{"formula": "pre-reaction complex of the gas-phase ligand exchange TaH₃I₂ + BH₃ → TaH₄I + BH₂I", "case": "spin singlet", "xc": "ωB97X-D3(BJ)", "entropy relative to the separated reactants at 298 K and 1 bar [J/(mol K)]": -157.7, "additional inter-reactant Ta–B bond distance [Å]": 2.18, "Mayer bond index of the additional Ta–B bond joining the two reactants": 0.65, "additional inter-reactant Ta–H bond distance [Å]": 2.01, "Mayer bond index of the additional Ta–H bond joining the two reactants": 0.29, "additional inter-reactant H–B bond distance [Å]": 1.27}
{"formula": "reactant complex of the gas-phase ligand exchange TaH3Cp2 + Al(CH3)3 → TaH2(CH3)Cp2 + AlH(CH3)2", "case": "spin singlet", "xc": "ωB97X-D3(BJ)", "entropy relative to the separated reactants at 298 K and 1 bar [J/(mol K)]": -172.5, "additional inter-reactant Ta–Al bond distance [Å]": 3.45, "Mayer bond index of the additional Ta–Al bond joining the two reactants": 0.20, "Hirshfeld group charge Q of the atoms originating from the first reactant [e]": 0.30}
{"formula": "pre-reaction complex of the gas-phase ligand exchange Mo(CH₃)F₅ + Al(CH₃)₃ → Mo(CH₃)₂F₄ + Al(CH₃)₂F", "case": "spin singlet", "xc": "ωB97X-D3(BJ)", "entropy relative to the separated reactants at 298 K and 1 bar [J/(mol K)]": -169.8, "Hirshfeld group charge Q of the atoms originating from the first reactant [e]": 0.25}
{"formula": "reactant complex of the gas-phase ligand exchange Cu(dmap)2 + Zn(C2H5)2 → Cu(C2H5)(dmap) + Zn(C2H5)(dmap)", "case": "doublet; dmap: 1-dimethylamino-2-propoxide", "xc": "ωB97X-D3(BJ)", "entropy relative to the separated reactants at 298 K and 1 bar [J/(mol K)]": -203.2, "Hirshfeld group charge Q of the atoms originating from the first reactant [e]": 0.22, "spin density summed over the first reactant's atoms": 1.00}
{"formula": "an intermediate of the gas-phase ligand exchange WOF4 + BCl3 → WOClF3 + BCl2F", "case": "singlet, with both the old and the new bonds", "xc": "ωB97X-D3(BJ)", "entropy relative to the separated reactants at 298 K and 1 bar [J/(mol K)]": -162.9, "Hirshfeld group charge Q of the atoms originating from the first reactant [e]": 0.13}
{"formula": "the reactant complex of the gas-phase protolysis MoCl5 + PH3 → Mo(PH2)Cl4 + HCl", "case": "doublet", "xc": "ωB97X-D3(BJ)", "entropy relative to the separated reactants at 298 K and 1 bar [J/(mol K)]": -161.4, "Hirshfeld group charge Q of the atoms originating from the first reactant [e]": -0.25, "spin density summed over the first reactant's atoms": 1.00}
{"formula": "an intermediate of the gas-phase ligand exchange WO(CH3)Cl3 + Al(CH3)3 → WO(CH3)2Cl2 + Al(CH3)2Cl", "case": "singlet, with both the old and the new bonds", "xc": "ωB97X-D3(BJ)", "entropy relative to the separated reactants at 298 K and 1 bar [J/(mol K)]": -188.9, "Hirshfeld group charge Q of the atoms originating from the first reactant [e]": 0.13}
{"formula": "entrance-channel complex of the gas-phase Pt(CH₃)₂(CO)₂ + NH₂ → Pt(CH₂)(CH₃)(CO)₂ + NH₃ abstraction", "case": "doublet spin state", "xc": "ωB97X-D3(BJ)", "entropy relative to the separated reactants at 298 K and 1 bar [J/(mol K)]": -92.4, "Hirshfeld group charge Q of the atoms originating from the first reactant [e]": 0.01, "spin density summed over the first reactant's atoms": 0.02}
{"formula": "the reactant complex of the gas-phase protolysis Nb(OH)3Cl2 + H2O → Nb(OH)4Cl + HCl", "case": "singlet", "xc": "ωB97X-D3(BJ)", "entropy relative to the separated reactants at 298 K and 1 bar [J/(mol K)]": -144.5, "Hirshfeld group charge Q of the atoms originating from the first reactant [e]": -0.17}
{"formula": "the reactant complex of the gas-phase ligand exchange NbH3Cp2 + Zn(C2H5)2 → NbH2(C2H5)Cp2 + ZnH(C2H5)", "case": "singlet", "xc": "ωB97X-D3(BJ)", "entropy relative to the separated reactants at 298 K and 1 bar [J/(mol K)]": -189.4, "additional inter-reactant Nb–Zn bond distance [Å]": 3.11, "Mayer bond index of the additional Nb–Zn bond joining the two reactants": 0.26, "additional inter-reactant H–Zn bond distance [Å]": 1.97, "Mayer bond index of the additional H–Zn bond joining the two reactants": 0.17, "Hirshfeld group charge Q of the atoms originating from the first reactant [e]": 0.27}